Simulation summary

[PBEsol on r2SCAN+rVV10 geometries] m-Hf0.5Zr0.5O2 (111) slab in vacuum (P21/c, 5 cation layers), hafnium and zirconium occupying alternate planes, 1 H2O added to each face of the 49 Å² cell (remark: not checked against measurements): E_rel w.r.t. monoclinic P21/c bulk and H2O(g) at 0 K = 245.3 meV per cation
[RPBE//rev-vdW-DF2] reaction Ru(EtCp)* → Ru* + (EtCp)* on Ru/Si-terminated CsCl-type RuSi(110): activation energy from the adsorbed reactant = 2.59 eV